{"compound": "Sc2Fe5SiB2", "space_group": "#55", "method": "DFT-r2SCAN", "calculated energy gap [eV]": 0.00}
{"compound": "Y3Rh3Si2", "space_group": "Pnma", "method": "DFT-r2SCAN", "yttrium 4d occupation number per atom": 2.0, "Y 4d-band center vs. EF (occupied states) [eV]": -2.35, "rhodium 4d occupation number per atom": 8.4, "Rh 4d-band center vs. EF (occupied states) [eV]": -2.71, "silicon 3p occupation number per atom": 2.9, "Si 3p-band center vs. EF (occupied states) [eV]": -3.37}
{"compound": "Rb2HfO3", "space_group": "#63", "method": "DFT-r2SCAN", "E_above_hull [meV per atom]": 0.0, "atomization energy per atom [eV/atom]": 5.43, "mass per unit volume [g/cm^3]": 5.69, "ΔEf with SOC [eV/atom]": -2.697}
{"compound": "emplectite (BiCuS2)", "method": "r2SCAN+rVV10", "bismuth 6s occupation number per atom": 1.9, "VBM-referenced center of mass of the occupied Bi 6s partial DOS [eV]": -10.98, "bismuth 6p occupation number per atom": 2.3, "copper 3d occupation number per atom": 9.7, "VBM-referenced center of mass of the occupied Cu 3d partial DOS [eV]": -1.98, "sulfur 3p occupation number per atom": 4.7}
{"compound": "Rb3Pm2TmTe6", "space_group": "C2/m", "method": "r2SCAN+rVV10", "average electron effective mass [m_e]": 0.50}
{"compound": "Ag6Zn2Ga3", "space_group": "#166", "method": "DFT-r2SCAN", "product of resistivity and electron mean free path along the least favourable axis [×10⁻¹⁶ Ω m²]": 12.1}
{"compound": "Hf2NiSi2", "space_group": "#12", "method": "DFT-r2SCAN", "shear modulus G [GPa]": 89.7, "Young modulus [GPa]": 230, "Poisson's ratio": 0.28, "mass per unit volume [g/cm^3]": 10.1, "bulk modulus [GPa]": 175, "universal anisotropic index": 0.43}
{"compound": "BaRh2Ga2", "space_group": "Fddd", "method": "DFT-r2SCAN", "Rh–Ga nearest-neighbor distance [Å]": 2.43, "Ba–Rh nearest-neighbor distance [Å]": 3.42}
{"compound": "ordered CsBa0.5Ca0.5Br3", "space_group": "#59", "method": "r2SCAN+rVV10", "mean atoms-in-molecules (AIM) basin volume for Cs [Å3]": 43.4, "mean atoms-in-molecules (AIM) basin volume for Ba [Å3]": 27.4, "mean atoms-in-molecules (AIM) basin volume for Ca [Å3]": 13.2, "mean atoms-in-molecules (AIM) basin volume for Br [Å3]": 45.2}
{"compound": "LaSc2Pd9", "space_group": "#123", "method": "DFT-r2SCAN", "partial DOS of La 5d states at EF per eV and La atom": 0.46, "partial DOS of La 4f states at EF per eV and La atom": 0.031, "partial DOS of Sc 3d states at EF per eV and Sc atom": 0.33, "partial DOS of Pd 4d states at EF per eV and Pd atom": 0.25}
{"compound": "MnH2I5", "space_group": "#1", "method": "r2SCAN+U+rVV10", "electron effective mass mn* (density of states) [m_e]": 3.4, "effective density of states at the conduction band edge at room temperature [cm⁻³]": 1.6e+20, "E(next same-spin CB) − E(lowest CB) [eV]": 2.68, "effective mass of a hole (m*h) [m_e]": 2.6, "density-of-states mass md* for holes [m_e]": 5.2, "NV (300 K) [cm⁻³]": 3e+20}
{"compound": "Eu3SbO6", "space_group": "#148", "method": "DFT-r2SCAN", "calculated energy gap [eV]": 0.00}